PBEsol on r2SCAN+rVV10 geometries predicts that a shorted capacitor of polar (Pca21) Hf0.5Zr0.5O2 (001) between Ti-ended TiN(111) electrodes (8 cation planes thick, ordered alloy, rock-salt TiN strained to fit the film, abrupt single-domain model, polarization counted from cubic fluorite, polarized from bottom to top, with one added H atom between cation planes 4 and 5 from the bottom, one per 79 Å², neutral cell) (remark: not checked against measurements; the film became distorted at an interface) has a defect formation energy of the additional H, from H2 at 0 K, without corrections of 1.80 eV.
LDA on r2SCAN+rVV10 geometries predicts that a polar Pca2_1 Hf0.5Zr0.5O2(001) slab between the (110) faces of two molybdenum electrodes shorted together (8 cation planes, ordered alloy, bcc Mo in-plane strained to the film, abrupt interfaces and one domain, polarization from a cubic fluorite reference pointing toward the top interface, single H atom inserted between cation planes 4 and 5 from the bottom, one per 79 Å², neutral) (remark: not checked against measurements; includes a change in the film far from the defect) has a defect formation energy of the additional H, from H2 at 0 K, without corrections of 0.88 eV.